First-principles data

Crystal	Space group	System	Functional	Remark	Result
palladium cluster containing 3 atoms on alpha-cristobalite SiO2(101), single silanol density 4.9 per nm²	-	most stable structure located, not reacted with the substrate	rev-vdW-DF2	the same calculation in r2SCAN+rVV10 missed its lab check; rests on an intact structure that is metastable against reacting with the surface	binding energy per atom relative to isolated adatoms (positive = bound) 0.59 eV; ΔE for detaching one adatom to infinite separation on the surface 1.24 eV; energy per metal atom referenced to the bulk phase of the metal 2.28 eV; average binding energy per atom of the supported cluster, free-atom reference (positive = bound) 1.74 eV
GaN	P63mc	wurtzite structure, under a constant hydrostatic pressure of 8 GPa, in tension along [2-1-10], other stresses relaxed, stress and strain counted from the hydrostatic state	DFT-r2SCAN	-	volume change at 1% tensile strain 0.4 %; volume change at 2.5% tensile strain 1.1 %; volume change at 5% tensile strain 2.1 %; volume change at 7.5% tensile strain 2.9 %; volume change at 10% tensile strain 3.6 %; volume change at 12.5% tensile strain 4.2 %
orthorhombic Al2NiSc	Cmcm, #63	(100)-oriented single crystal, current in the (100) plane at 90° to [001], completely diffuse boundary scattering at the surfaces	r²SCAN + a Boltzmann size-effect model	not checked against measurements; its bulk resistivity comes from a calculation that missed its lab check	295 K resistivity of a square nanowire, 5 nm × 5 nm cross-section 39.2 μΩ-cm; 295 K resistivity of a square nanowire, 10 nm × 10 nm cross-section 30.8 μΩ-cm; 295 K resistivity of a square nanowire, 20 nm × 20 nm cross-section 26.1 μΩ-cm
thermal ALD of NiSi on Ni/Si-terminated NiSi(111) from Ni(CO)4, then SiH2I2	-	doses: 10 Pa for 2 s then 100 Pa for 10 s, with 5 s purges	a mean-field microkinetic model on RPBE//rev-vdW-DF2 (worse than guessing on published processes)	this model missed its lab check; growth from the precursor alone may be false; the model has no sink for the precursor's carbon, so any that stays limits growth; some by-products' volatility is assumed; no growth of NiSi; that may be false, as this functional puts deposition too far uphill	net areal density of Ni atoms added per cycle at 200 °C 0.00 atoms/nm²; net areal density of Si atoms added per cycle at 200 °C 0.00 atoms/nm²
a-InGaZnO4 (cooling rate 3 K/ps)	-	Zn atom (neighbours O at 1.94, 2.00, 2.01 and 2.16 Å; H at 1.69 Å; nearest metal Zn at 2.90 Å; 1.69 Å from the defect) at interstitial H (charge 0; as H on metal; nearest metals Zn at 1.7 Å, Ga at 2.1 Å, Zn at 2.8 Å, Ga at 3.2 Å and In at 3.4 Å)	HSE06 on r²SCAN geometries	a learned potential made the glass; the isotropic part lacks core polarization; this form is never the stable one in HSE06	isotropic part of the ⁶⁷Zn hyperfine interaction -8.5 MHz; ⁶⁷Zn hyperfine principal value (smallest in magnitude) -11.8 MHz; principal ⁶⁷Zn HFCC (middle in magnitude) 13.1 MHz; principal ⁶⁷Zn HFCC (largest in magnitude) -26.8 MHz
surface step Zn(C2H5)(acac)* → Zn(C2H5)* + acac* on the Ni(111) surface	-	acac: acetylacetonate	harmonic transition-state theory on RPBE//rev-vdW-DF2	no saddle was found on the path	log10 of the site-normalized backward rate constant in s⁻¹ at unit coverages, 300 °C 9.9; log10 of the reactive sticking probability at 300 °C -10.9
isolated neutral Al–Al atom pair	-	lowest electronic state found, unrestricted calculation	scalar-relativistic ωB97M-V	unlike r2SCAN's	net unpaired electron count at an internuclear distance of 0.15 Å 0.00; net unpaired electron count at an internuclear distance of 0.7 Å 0.00
slab of Si(111) whose top-layer atoms are each capped with one H	-	etch step (*Si)Ge(OH)3 + HF(g) → *SiH + GeF(OH)3(g) (HF breaking the last Ge-Si back bond), 1.15 nm² surface cell	RPBE//r²SCAN+rVV10	r2SCAN+rVV10 missed its lab check on barriers	activation energy E_a with respect to the adsorbed reactant state 2.09 eV; TS energy relative to isolated reactants 1.74 eV; reverse barrier from the adsorbed products 1.97 eV
intermediate in the gas-phase ligand metathesis ZrF4 + AlI3 → ZrF3I + AlFI2	-	spin singlet, new bonds made and old ones not yet broken, off-path	PW6B95-D3(BJ)//ωB97X-D3(BJ)	not checked against measurements	ΔH(298 K) relative to separated reactants -119.7 kJ/mol
the aqueous equilibrium [Ti(OH)(H2O)5]³⁺ ⇌ [TiO(H2O)5]²⁺ + H⁺	-	-	ωB97M-V/SMD//B3LYP-D4 with no outer waters and a literature proton hydration energy	this method missed its lab check; the method's mean absolute error on like measurements is 4.1 log units	acid dissociation exponent at 25 °C -18.2; standard molar Gibbs energy of reaction at 25 °C -103.9 kJ/mol
bare Pt(111) surface	-	tricarbonyl(1,3-cyclohexadiene)ruthenium adsorbed, in-plane cell area 1.07 nm², pressure of the gas 10 Pa	transition-state theory on rev-vdW-DF2//r²SCAN+rVV10	this method missed its lab check on desorption; its electronic state is in doubt; the adsorbed molecule has a nearly broken bond	log10 of the equilibrium fractional coverage by the intact molecule at 250 °C, ignoring reactions 0.0
tungstenite (tungsten disulphide)	P6_3/mmc, #194	C_S, atoms exchanged with reservoirs of the pure elements	r²SCAN+rVV10 with HSE06 band edges	not checked against measurements	energy of defect formation with the Fermi level at the gap centre 3.65 eV; preferred defect charge q with the electron chemical potential at mid-gap -1 e